formula, space group, method, electron effective mass [m_e]
Li2Cd3Se4O12, "P-1, no. 2", DFT (r2SCAN), 2.00
PaFr3S4, "Cmmm, no. 65", r2SCAN+rVV10, 5.40
Rb3Ho3ThTe8, R-3m, r2SCAN+rVV10, 0.70
LuRb2Si4O10F, "P2_1/m, no. 11", DFT (r2SCAN), 0.50
Ir2Sr3O9, "R-3c, no. 167", DFT (r2SCAN), 8.20
CaAgCl4, I41md, r2SCAN+rVV10, 5.30
Mn5LaSr4O13, "Pm, no. 6", r2SCAN+U, 1.40
Co3(AsO4)2, I-4, r2SCAN+U, 0.40
PaSr2Cs3O6, "C2/m, no. 12", DFT (r2SCAN), 0.69
LiBa4Bi3O12, Im-3m, DFT (r2SCAN), 0.34
K4CePu3S8, R-3m, r2SCAN+rVV10, 21.00
wolframite-type MoMgO4, -, DFT (r2SCAN), 2.20
CuOHF, "P2_1/c, no. 14", r2SCAN+rVV10, 5.50
HgLiO, "C2/m, no. 12", r2SCAN+rVV10, 0.50
CaGeO3, C2/c, DFT (r2SCAN), 0.45
BaCuAs, P213, r2SCAN+rVV10, 0.63
Mo3Co2Cs2O12, "P2_12_12_1, no. 19", r2SCAN+U, 23.00
C19H15N3O3, P-1, r2SCAN+rVV10, 7.30
NbKSi2O7, "P4bm, no. 100", DFT (r2SCAN), 1.60
Tm2O2(CN2), P-3m1, DFT (r2SCAN), 0.69
BiSbO3, R-3, r2SCAN+rVV10, 0.99
C2N3S3, "P2_1/c, no. 14", r2SCAN+rVV10, 5.20
Gd4Ba3O9, "R32, no. 155", DFT (r2SCAN), 0.76
Rb2TeI4, "I4/mmm, no. 139", r2SCAN+rVV10, 0.51